{"compound": "wurtzite Al0.75Sc0.25N doped with Zn on 6.25% of cation sites and charge-compensated by vacancies on 2.08% of the N sites", "system": "stress-free, one quasi-random Al33Sc12Zn3N47 cell", "method": "r²SCAN+rVV10", "longitudinal acoustic velocity along c (open circuit) [km s⁻¹]": 8.97}
{"compound": "lutetium-doped wurtzite AlN (33.3% of cation sites)", "system": "(0001) film at 0% biaxial strain, one quasi-random Al32Lu16N48 cell", "method": "r2SCAN", "remark": "not checked against measurements", "longitudinal acoustic velocity along c (open circuit) [km s⁻¹]": 6.63}
{"compound": "wurtzite Al0.67Sc0.33N with B on 4.17% of the cation sites", "system": "stress-free, one quasi-random Al30Sc16B2N48 cell", "method": "r2SCAN", "longitudinal acoustic velocity along c (open circuit) [km s⁻¹]": 8.89}
{"compound": "wurtzite Al0.83Sc0.17N with In on 8.33% of the cation sites", "system": "stress-free, one quasi-random Al36Sc8In4N48 cell", "method": "HSE06", "longitudinal acoustic velocity along c (open circuit) [km s⁻¹]": 9.19}
{"compound": "scandium-doped wurtzite GaN (8.33% of cation sites)", "system": "(0001) film at +1% biaxial strain, one quasi-random Ga44Sc4N48 cell", "method": "LDA", "remark": "not checked against measurements", "longitudinal acoustic velocity along c (open circuit) [km s⁻¹]": 7.67}
{"compound": "Mg-W co-doped wurtzite GaN with 37.5% Mg and 12.5% W on the cation sites", "system": "stress-free, one quasi-random Ga24Mg18W6N48 cell", "method": "HSE06", "remark": "not checked against measurements", "longitudinal acoustic velocity along c (open circuit) [km s⁻¹]": 5.94}
{"compound": "gallium-doped wurtzite Al0.67Sc0.33N (8.33% of cation sites)", "system": "(0001) film at -1% biaxial strain, one quasi-random Al28Sc16Ga4N48 cell", "method": "r2SCAN", "remark": "not checked against measurements", "longitudinal acoustic velocity along c (open circuit) [km s⁻¹]": 8.74}
{"compound": "wurtzite ZnO with Mg on 66.7% of the cation sites", "system": "(0001) film at -3% biaxial strain, one quasi-random Mg32Zn16O48 cell", "method": "LDA", "remark": "not checked against measurements", "longitudinal acoustic velocity along c (open circuit) [km s⁻¹]": 8.13}
{"compound": "lanthanum-doped wurtzite AlN (8.33% of cation sites)", "system": "(0001) film at 0% biaxial strain, one quasi-random Al44La4N48 cell", "method": "PBEsol", "remark": "not checked against measurements", "longitudinal acoustic velocity along c (open circuit) [km s⁻¹]": 9.45}
{"compound": "scandium-doped wurtzite AlN (16.7% of cation sites)", "system": "(0001) film at 0% biaxial strain, one quasi-random Al40Sc8N48 cell", "method": "PBEsol", "remark": "not checked against measurements", "longitudinal acoustic velocity along c (open circuit) [km s⁻¹]": 9.53}
{"compound": "wurtzite AlN with Y on 33.3% of the cation sites", "system": "stress-free, one quasi-random Al32Y16N48 cell", "method": "r2SCAN", "longitudinal acoustic velocity along c (open circuit) [km s⁻¹]": 8.01}
{"compound": "Al-doped wurtzite ZnO with Al on 12.5% of cation sites and charge-compensating vacancies on 6.25% of cation sites", "system": "stress-free, one quasi-random Zn39Al6O48 cell", "method": "PBEsol", "remark": "not checked against measurements", "longitudinal acoustic velocity along c (open circuit) [km s⁻¹]": 6.18}
{"compound": "Mg-Ti co-doped wurtzite AlN with 8.33% Mg and 8.33% Ti on the cation sites", "system": "(0001) film at -1% biaxial strain, one quasi-random Al40Mg4Ti4N48 cell", "method": "LDA", "remark": "not checked against measurements", "longitudinal acoustic velocity along c (open circuit) [km s⁻¹]": 10.25}
{"compound": "yttrium-doped wurtzite AlN (16.7% of cation sites)", "system": "(0001) film at -2% biaxial strain, one quasi-random Al40Y8N48 cell", "method": "LDA", "remark": "not checked against measurements", "longitudinal acoustic velocity along c (open circuit) [km s⁻¹]": 9.37}
{"compound": "Sc-doped wurtzite GaN with Sc on 33.3% of cation sites, filling adjacent (0001) planes one after another", "system": "stress-free, Ga32Sc16N48 cell", "method": "HSE06", "remark": "not checked against measurements", "longitudinal acoustic velocity along c (open circuit) [km s⁻¹]": 7.69}
{"compound": "wurtzite GaN with In on 16.7% of the cation sites", "system": "(0001) film at -2% biaxial strain, one quasi-random Ga40In8N48 cell", "method": "LDA", "remark": "not checked against measurements", "longitudinal acoustic velocity along c (open circuit) [km s⁻¹]": 7.89}
{"compound": "boron-doped wurtzite GaN (8.33% of cation sites)", "system": "(0001) film at -2% biaxial strain, one quasi-random Ga44B4N48 cell", "method": "r2SCAN", "remark": "not checked against measurements", "longitudinal acoustic velocity along c (open circuit) [km s⁻¹]": 8.42}
{"compound": "wurtzite AlN with Zn on 16.7% of the cation sites and Zr on 16.7% of the cation sites", "system": "stress-free, one quasi-random Al32Zn8Zr8N48 cell", "method": "HSE06", "longitudinal acoustic velocity along c (open circuit) [km s⁻¹]": 8.36}
{"compound": "Ca-Si co-doped wurtzite Al0.75Sc0.25N with 4.17% Ca and 4.17% Si on the cation sites", "system": "stress-free, one quasi-random Al32Sc12Si2Ca2N48 cell", "method": "r²SCAN+rVV10", "longitudinal acoustic velocity along c (open circuit) [km s⁻¹]": 9.27}
{"compound": "Li-P co-doped wurtzite GaN with 4.17% Li and 4.17% P on the cation sites", "system": "stress-free, one quasi-random Ga44Li2P2N48 cell", "method": "r2SCAN", "remark": "not checked against measurements", "longitudinal acoustic velocity along c (open circuit) [km s⁻¹]": 8.08}
{"compound": "wurtzite AlN doped with Zn on 12.5% of cation sites and charge-compensated by vacancies on 4.17% of the N sites", "system": "stress-free, one quasi-random Al42Zn6N46 cell", "method": "PBEsol", "longitudinal acoustic velocity along c (open circuit) [km s⁻¹]": 9.75}
{"compound": "Zn-Ti co-doped wurtzite GaN with 16.7% Zn and 16.7% Ti on the cation sites", "system": "stress-free, one quasi-random Ga32Zn8Ti8N48 cell", "method": "LDA", "remark": "not checked against measurements", "longitudinal acoustic velocity along c (open circuit) [km s⁻¹]": 7.54}
{"compound": "lanthanum-doped wurtzite GaN (33.3% of cation sites)", "system": "(0001) film at 0% biaxial strain, one quasi-random Ga32La16N48 cell", "method": "PBEsol", "remark": "not checked against measurements", "longitudinal acoustic velocity along c (open circuit) [km s⁻¹]": 5.72}
{"compound": "yttrium-doped wurtzite GaN (16.7% of cation sites)", "system": "(0001) film at 0% biaxial strain, one quasi-random Ga40Y8N48 cell", "method": "r2SCAN", "remark": "not checked against measurements", "longitudinal acoustic velocity along c (open circuit) [km s⁻¹]": 7.12}